Q: What does DFT (r2SCAN) give for Co₂FeMn [P4/nmm]?
A: The shear modulus is 109 GPa and the Young's modulus is 268 GPa.

Task: estimate the DFT (r2SCAN) result for W₄Ta₃C₂ [I4/mmm].
Answer: magnetic moment 0.00 μB per atom